DFT results

rev-vdW-DF2 predicts that Bi2S2Se (space group No. 166) has a volume of 27.5 Å³/atom.
vdW-DF gives CaZnIn5 (space group No. 123) a density of states within about 0.2 eV of the Fermi level of 0.406 states/eV per atom.
r2SCAN gives In4N2PAs (space group No. 156) a density of states within about 0.2 eV of the Fermi level of 0.088 states/eV per atom.
AM05 gives K2Ba2BiSb (space group P-4m2) (1 + 1 superlattice) an electron effective mass of 0.21 m_e.
PBEsol gives In2Ga4AlP7 (space group No. 44) (-2% uniaxial strain along [100]) a volume of 21.4 Å³/atom.
HSE06+D3 gives TeS2 (tellurium disulfide) (space group No. 166) (+3.6% uniaxial strain along [11-20], other dimensions held) a calculated smallest direct gap of 1.045 eV, an energy relative to the unstrained cell of 9.659 meV/atom and a uniaxial stress, positive in tension of 3.354 GPa.
r2SCAN gives In3GaSeS3 (space group Pm) (-3% biaxial strain in the (001) plane) a volume of 23.5 Å³/atom.
r2SCAN predicts that Si5C2Ge3 (space group No. 160) (at 6 GPa) has a lowest optical phonon at the zone centre (negative if imaginary) of 65.56 cm⁻¹.
PBEsol gives CdTe (cadmium telluride) (+1.5% shear strain between [110] and [001]) a calculated smallest direct gap of 0.584 eV. Experiment gives unstrained CdTe (zincblende, F-43m) a band gap of 1.49 eV (298 K, direct).
WC gives Mn2CoAl (space group No. 216) (+1.5% shear strain between [110] and [001]) (remark: doubtful: the run may have ended in a false, metastable or unconverged electronic or spin state) a largest spin moment on one atom of 3.202 μB.
r2SCAN+D3(BJ) gives CBiO3 (space group No. 166) a volume of 13.5 Å³/atom.
PBEsol predicts that MoB4 (molybdenum tetraboride) (space group No. 194) has a bulk modulus of 292 GPa.